Simulation summary

| Formula | Space group | System | Method | Remark | Result |
|---|---|---|---|---|---|
| Hf3Pt2Se10 | C2/m | 2D sheet, 1 layer | vdW-DF-C09 | - | valence band maximum below the vacuum level 5.46 eV |
| ordered InP0.75Sb0.25(11-20) surface | R3m | 6.4 Å film | HSE06 | - | CBM depth below vacuum 4.33 eV |
| HfTiAuCu(110) surface | P4mm | 11.6 Å film | HSE06 | doubtful: it includes the strain energy of another functional's geometry | specific surface energy 1.80 J/m2 |
| ordered Sc3PTe1.5S0.5 | P-1 | Se_{P}, 1 in 6 | HSE06 | - | substitution energy E_sub 0.09 eV |
| Hf2V3Fe | R-3m | - | HSE06 | - | density of states within about 0.4 eV of the Fermi energy 0.729 states/eV per atom |
| BaMg6Sn2 | P4/mmm | - | HSE06 | - | density of states within about 0.4 eV of the Fermi energy 0.269 states/eV per atom |
| Pd2Au3AgIn3 | P-62m | neutral In-on-Au antisite, 27-atom cell | vdW-DF-C09 | - | density of states within about 0.4 eV of the Fermi energy 0.338 states/eV per atom |
| RaTe | Fm-3m | (001) surface, 10.7 Å film | HSE06 | - | CBM depth below vacuum 2.07 eV |
| Na2In2SiS6 | Cc | - | HSE06 | - | cell parameter a 12.05 Å; b lattice parameter 7.956 Å; c lattice constant 12.36 Å |
| Sn6AsTe3S2 | C2/m | - | PBEsol | - | frequency of the lowest Γ-point optical mode (negative values denote imaginary frequencies) 37.90 cm-1 |
| Sc3Co2Pd(110) surface | P4/mmm | 6.7 Å film | HSE06 | - | net magnetic moment μ 0.19 μB per atom |
| Hf2Ti2N3(001) surface | C2/m | 5.1 Å film | SevenNet-0 (machine-learned potential) | - | specific surface energy 1.52 J/m2 |
| CrB-type TaB | - | Cl_{B}, 25% Cl | r2SCAN | - | density of states within about 0.4 eV of the Fermi energy 0.337 states/eV per atom |
| Sc2ZrAl6(10-10) surface | P6/mmm | 6.6 Å film | HSE06 | - | work function 4.25 eV |
| Pt5Ag(110) surface | P4/mmm | 7.8 Å film | r2SCAN | - | average nearest-neighbor distance 2.722 Å; extent of the slab's atomic coordinates along the surface normal 6.175 Å; separation of the closest pair of atoms 2.667 Å |
| CuCo2As2O8(001) surface | P-1 | 12.4 Å film | r2SCAN+rVV10 | - | specific surface energy 0.65 J/m2 |
| ordered Hf0.8Zr0.2Co | P4/mmm | - | HSE06 | doubtful | density of states within about 0.2 eV of the Fermi energy 0.300 states/eV per atom; highest spin moment of any atom 1.638 Bohr magnetons |
| Pt10InGa5 | P2/m | - | PET-OMat-S (machine-learned potential) | - | Hill shear modulus 49.35 GPa; Young's modulus (Voigt–Reuss–Hill average) 134.9 GPa; highest Gamma-point phonon wavenumber of the calculated cell 227.0 cm-1; energy of mixing ΔE_mix (reference states: Pt5Ga3 and Pt5In3, both in space group Pbam) 15.93 meV atom⁻¹; VRH Poisson's ratio 0.367; longitudinal wave velocity of the polycrystalline aggregate 3.846 km/s |
| SrMgGaGe2 | I-4m2 | - | HSE06 | - | density of states within about 0.4 eV of the Fermi energy 0.285 states/eV per atom |
| TiSn2PtSe8 | P2/m | neutral Pt_{Se} (next to 2 Sn and 1 Ti), 24-atom cell, from the pure elements | rVV10 | - | defect formation energy 0.68 eV |
| PdCuGaO4 | Imma | neutral Cu-on-Pd antisite, 28-atom cell, from the pure elements | HSE06 | doubtful: it includes the strain energy of another functional's geometry | defect formation energy -0.71 eV |
| CoPd2Ni | R3m | - | PBEsol | - | cell parameter a 2.644 Å; c lattice constant 50.49 Å; ρ 10.77 g cm⁻³; average nearest-neighbor distance 2.543 Å; separation of the closest pair of atoms 2.410 Å |
| NpB2C | R-3m | neutral V_{C}, 24-atom cell | PBEsol | - | average outward displacement of the defect's nearest neighbors -0.180 Å; maximum displacement of a host atom from its unrelaxed position 0.180 Å |
| Mn2FeGe | F-43m | - | HISS | - | net magnetic moment μ 2.28 μB per atom |